Simulation summary

At the r2SCAN+rVV10 level, Rb₃La₃HfS₈ (R3̄m, #166) shows a magnitude of the La quadrupole coupling constant of 47.6 MHz, a highest La NQR frequency of 10.2 MHz, an EFG tensor eigenvalue Vzz for Hf of 2.85 ×10²¹ V/m², a (Vxx − Vyy)/Vzz at the Hf site of 0.00, a magnitude of the Hf quadrupole coupling constant of 232 MHz and a highest Hf NQR frequency of 49.7 MHz.

According to r2SCAN+rVV10, LiBiSnCl₆ (P3̄1c, #163) has a magnitude of the Bi quadrupole coupling constant of 40.7 MHz, a highest Bi NQR frequency of 6.79 MHz, an EFG tensor eigenvalue Vzz for Sn of 0.139 ×10²¹ V/m², a (Vxx − Vyy)/Vzz at the Sn site of 0.00, an EFG tensor eigenvalue Vzz for Cl of 9.89 ×10²¹ V/m² and a (Vxx − Vyy)/Vzz at the Cl site of 0.76.

According to r2SCAN, SrPdIn3 (I4mm) has a magnitude of the Pd quadrupole coupling constant of 27.5 MHz and a highest Pd NQR frequency of 8.26 MHz.

According to r2SCAN, NaVTeO₅ (P2₁/c, #14) has a magnitude of the V quadrupole coupling constant of 3.33 MHz, a highest V NQR frequency of 0.660 MHz, an EFG tensor eigenvalue Vzz for Te of -47.7 ×10²¹ V/m² and a (Vxx − Vyy)/Vzz at the Te site of 0.26.

According to r2SCAN, Ta₂Cu (I4/mmm, #139) has a magnitude of the Cu quadrupole coupling constant of 24.7 MHz and a highest Cu NQR frequency of 12.3 MHz.

At the r2SCAN+rVV10 level, KAlSiS₄ (I4̄, #82) shows a magnitude of the S quadrupole coupling constant of 20.3 MHz and a highest S NQR frequency of 10.5 MHz.

At the r2SCAN level, Y3RuIn3Ge2 (P-62m) shows a magnitude of the Ge quadrupole coupling constant of 36.8 MHz and a highest Ge NQR frequency of 6.13 MHz.

At the r2SCAN+U level, BiNiSbO₆ (P4₂nm, #102) shows a magnitude of the Ni quadrupole coupling constant of 5.02 MHz, a highest Ni NQR frequency of 2.53 MHz, an EFG tensor eigenvalue Vzz for Sb of -5.95 ×10²¹ V/m², a (Vxx − Vyy)/Vzz at the Sb site of 0.26, a magnitude of the Sb quadrupole coupling constant of 78.1 MHz and a highest Sb NQR frequency of 23.1 MHz.

At the r2SCAN level, URu₂Zn (P4/mmm, #123) shows a magnitude of the Zn quadrupole coupling constant of 0.675 MHz and a highest Zn NQR frequency of 0.203 MHz.

According to r2SCAN, Sr₂Sc₂Sn₂O (I4/mmm, #139) has a magnitude of the Sc quadrupole coupling constant of 5.07 MHz, a highest Sc NQR frequency of 1.01 MHz, an EFG tensor eigenvalue Vzz for Sn of -0.15 ×10²¹ V/m², a (Vxx − Vyy)/Vzz at the Sn site of 0.00, an EFG tensor eigenvalue Vzz for O of -1.14 ×10²¹ V/m² and a (Vxx − Vyy)/Vzz at the O site of 0.00.

According to r2SCAN+rVV10, Ag₂MgAlTe₄ (I4̄, #82) has a magnitude of the Al quadrupole coupling constant of 0.338 MHz, a highest Al NQR frequency of 0.101 MHz, an EFG tensor eigenvalue Vzz for Te of 14.3 ×10²¹ V/m² and a (Vxx − Vyy)/Vzz at the Te site of 0.80.

At the r2SCAN level, CuAg₄S₂ (R3̄m, #166) shows a magnitude of the S quadrupole coupling constant of 1.72 MHz and a highest S NQR frequency of 0.858 MHz.

At the r2SCAN level, Ni₂GaSi (P4/mmm, #123) shows a magnitude of the Ga quadrupole coupling constant of 1.75 MHz, a highest Ga NQR frequency of 0.874 MHz, an EFG tensor eigenvalue Vzz for Si of 0.15 ×10²¹ V/m² and a (Vxx − Vyy)/Vzz at the Si site of 0.00.

At the r2SCAN+U level, SrMg₃₀NiO₃₂ (P4/mmm, #123) shows a magnitude of the Ni quadrupole coupling constant of 40.2 MHz and a highest Ni NQR frequency of 20.1 MHz.

At the r2SCAN level, Cs2SF6 (P-3m1) shows a magnitude of the S quadrupole coupling constant of 0.090 MHz, a highest S NQR frequency of 0.045 MHz, an EFG tensor eigenvalue Vzz for F of 15.8 ×10²¹ V/m² and a (Vxx − Vyy)/Vzz at the F site of 0.04.

According to r2SCAN, Eu₂AlTiO₆ (P2₁/c, #14) has a magnitude of the Ti quadrupole coupling constant of 2.07 MHz and a highest Ti NQR frequency of 0.442 MHz.

At the r2SCAN level, Ca2ScAlO (P4/mmm) shows a magnitude of the Sc quadrupole coupling constant of 15.1 MHz, a highest Sc NQR frequency of 3.23 MHz, an EFG tensor eigenvalue Vzz for Al of -0.94 ×10²¹ V/m², a (Vxx − Vyy)/Vzz at the Al site of 0.00, a magnitude of the Al quadrupole coupling constant of 3.33 MHz and a highest Al NQR frequency of 0.999 MHz.

According to r2SCAN, La4Ru (I41/amd) has a magnitude of the Ru quadrupole coupling constant of 237 MHz and a highest Ru NQR frequency of 71.0 MHz.

According to r2SCAN+U, tetragonal spinel ZnMn₂O₄ has a magnitude of the Mn quadrupole coupling constant of 13.7 MHz, a highest Mn NQR frequency of 4.02 MHz, an EFG tensor eigenvalue Vzz for O of -3.62 ×10²¹ V/m², a (Vxx − Vyy)/Vzz at the O site of 0.57, a magnitude of the O quadrupole coupling constant of 2.24 MHz and a highest O NQR frequency of 0.637 MHz.

According to r2SCAN, HfZr8Co2 (P-1) has a magnitude of the Co quadrupole coupling constant of 47.8 MHz and a highest Co NQR frequency of 9.18 MHz.

According to r2SCAN, Pd₈InGe₂ (Immm, #71) has a magnitude of the Ge quadrupole coupling constant of 22.0 MHz and a highest Ge NQR frequency of 3.64 MHz.

At the r2SCAN+U level, MnTaNbO₆ (P2₁2₁2, #18) shows a magnitude of the Nb quadrupole coupling constant of 51.2 MHz and a highest Nb NQR frequency of 8.45 MHz.

At the r2SCAN level, LaIn₅Al (P4/mmm, #123) shows a magnitude of the Al quadrupole coupling constant of 0.781 MHz and a highest Al NQR frequency of 0.234 MHz.

According to r2SCAN, MgHf₄N₅ (I4/m, #87) has a magnitude of the Hf quadrupole coupling constant of 242 MHz and a highest Hf NQR frequency of 50.3 MHz.

According to r2SCAN+rVV10, Rb₂TiCl₄F₂ (C2/m, #12) has a magnitude of the Ti quadrupole coupling constant of 53.5 MHz, a highest Ti NQR frequency of 11.5 MHz, an EFG tensor eigenvalue Vzz for F of 3.02 ×10²¹ V/m² and a (Vxx − Vyy)/Vzz at the F site of 0.17.

According to r2SCAN, ordered Ba₀.₅Ca₀.₅PtZn (P3̄m1, #164) has a magnitude of the Ca quadrupole coupling constant of 0.453 MHz, a highest Ca NQR frequency of 0.097 MHz, an EFG tensor eigenvalue Vzz for Zn of 8.62 ×10²¹ V/m², a (Vxx − Vyy)/Vzz at the Zn site of 0.00, a magnitude of the Zn quadrupole coupling constant of 25.4 MHz and a highest Zn NQR frequency of 7.62 MHz.

According to r2SCAN+U, Ba₂Ag₂CuZnF₁₄ (C2/c, #15) has a magnitude of the Zn quadrupole coupling constant of 9.01 MHz and a highest Zn NQR frequency of 2.60 MHz.

At the r2SCAN level, BeInF₃ (Pnma, #62) shows a magnitude of the In quadrupole coupling constant of 53.8 MHz and a highest In NQR frequency of 8.30 MHz.

At the r2SCAN level, SrRuO₃ (R3̄c, #167) shows a magnitude of the Ru quadrupole coupling constant of 9.80 MHz, a highest Ru NQR frequency of 2.94 MHz, an EFG tensor eigenvalue Vzz for O of 10.1 ×10²¹ V/m², a (Vxx − Vyy)/Vzz at the O site of 0.02, a magnitude of the O quadrupole coupling constant of 6.25 MHz and a highest O NQR frequency of 1.87 MHz.

According to r2SCAN, Ti₃RuPd₂ (P4/mmm, #123) has a magnitude of the Pd quadrupole coupling constant of 20.6 MHz and a highest Pd NQR frequency of 6.19 MHz.

At the r2SCAN level, ZrTiGa (P4/nmm, #129) shows a magnitude of the Ti quadrupole coupling constant of 16.6 MHz, a highest Ti NQR frequency of 3.55 MHz, an EFG tensor eigenvalue Vzz for Ga of -2.08 ×10²¹ V/m², a (Vxx − Vyy)/Vzz at the Ga site of 0.00, a magnitude of the Ga quadrupole coupling constant of 8.60 MHz and a highest Ga NQR frequency of 4.30 MHz.

According to r2SCAN, TiV₂Cr (P4/mmm, #123) has a magnitude of the V quadrupole coupling constant of 0.772 MHz, a highest V NQR frequency of 0.165 MHz, an EFG tensor eigenvalue Vzz for Cr of -0.42 ×10²¹ V/m², a (Vxx − Vyy)/Vzz at the Cr site of 0.00, a magnitude of the Cr quadrupole coupling constant of 1.51 MHz and a highest Cr NQR frequency of 0.757 MHz.